{"formula": "Al-terminated θ-CuAl2(001) with 16.0 O atoms per nm², deposited at random and annealed", "case": "averaged over 2 configurations, surface cell area 144 Å²", "xc": "DFT-r2SCAN", "remark": "not checked against measurements", "fraction of reflected electrons with conserved in-plane wavevector": 0.50, "interband reflection probability of electrons": 0.39}
{"formula": "Al-terminated L12 Al3Sc(100) with one adsorbed O atom per cell", "case": "134 Å² surface supercell", "xc": "DFT-r2SCAN", "remark": "not checked against measurements", "fraction of reflected electrons with conserved in-plane wavevector": 0.74, "interband reflection probability of electrons": 0.19}
{"formula": "face-centered cubic Ir(100) with one adsorbed N atom in each surface cell", "case": "118 Å² surface supercell", "xc": "DFT-r2SCAN", "remark": "not checked against measurements", "fraction of reflected electrons with conserved in-plane wavevector": 0.72, "interband reflection probability of electrons": 0.28}
{"formula": "C54 TiSi2(001) with 3.8 O atoms per nm², deposited at random and annealed", "case": "mean of 2 samples, 157 Å² surface cell, with a the shortest axis and c the longest", "xc": "DFT-r2SCAN", "remark": "not checked against measurements; the bare face reconstructs in this cell", "fraction of reflected electrons with conserved in-plane wavevector": 0.35, "interband reflection probability of electrons": 0.50}
{"formula": "fluorite CoSi2(110) roughened by a half-monolayer strip of its own atoms between two straight steps", "case": "steps about 15.9 Å apart, 120 Å² surface cell", "xc": "DFT-r2SCAN", "remark": "not checked against measurements; the bare face reconstructs in this cell", "fraction of reflected electrons with conserved in-plane wavevector": 0.39, "interband reflection probability of electrons": 0.39}
{"formula": "Al-terminated CsCl-type NiAl(111) roughened by a half-monolayer strip of its own atoms between two straight steps", "case": "steps about 14.0 Å apart, 114 Å² surface cell", "xc": "DFT-r2SCAN", "remark": "not checked against measurements", "fraction of reflected electrons with conserved in-plane wavevector": 0.32, "interband reflection probability of electrons": 0.11}
{"formula": "Al-terminated C2/m CuAl(001) with one adsorbed Cl atom per cell", "case": "cut with its top layer 0.22 Å above the next (Al) layer, termination variant 1, 146 Å² surface cell, cell with β = 125°", "xc": "DFT-r2SCAN", "remark": "not checked against measurements; the bare face reconstructs in this cell", "fraction of reflected electrons with conserved in-plane wavevector": 0.60, "interband reflection probability of electrons": 0.47}
{"formula": "D513 Cu2Al3(11-20) roughened by 0.5 monolayer of its own atoms on random lattice sites", "case": "mean of 2 samples, 142 Å² surface cell", "xc": "DFT-r2SCAN", "remark": "not checked against measurements; a wider cell would probably scatter more", "fraction of reflected electrons with conserved in-plane wavevector": 0.47, "interband reflection probability of electrons": 0.30}